{"formula": "cyclo[C(CHCH2)CHCHCHCH]* + O* → cyclo[C(CHCH)CHCHCHCH]* + OH* on Ru(0001)", "xc": "rev-vdW-DF2", "d(C–H) at the transition state for the bond being cleaved [Å]": 1.57, "forming H-O bond distance at the TS [Å]": 1.29, "imaginary frequency of the transition state (magnitude, rigid slab) [cm^-1]": 1648, "Q_ads^TS (Bader, net) [e]": -1.31, "ZPE correction to the forward barrier [eV]": -0.15}
{"formula": "the reaction CH3CHCH2* → CH2CHCH2* + H* on Rh(111) precovered with 4.0 CH3C per nm²", "case": "1.01 nm² cell", "xc": "rev-vdW-DF2", "d(C–H) at the transition state for the bond being cleaved [Å]": 1.34, "imaginary frequency of the transition state (magnitude, rigid slab) [cm^-1]": 477, "Q_ads^TS (Bader, net) [e]": -0.09, "ZPE correction to the forward barrier [eV]": -0.15}
{"formula": "reaction Mo(N(CH3)2)2* + O* → Mo(CH3NCH2)(N(CH3)2)* + OH* on Mo(321)", "xc": "rev-vdW-DF2", "d(C–H) at the transition state for the bond being cleaved [Å]": 1.46, "forming H-O bond distance at the TS [Å]": 1.21, "imaginary frequency of the transition state (magnitude, rigid slab) [cm^-1]": 1312, "Q_ads^TS (Bader, net) [e]": -1.34, "ZPE correction to the forward barrier [eV]": -0.12}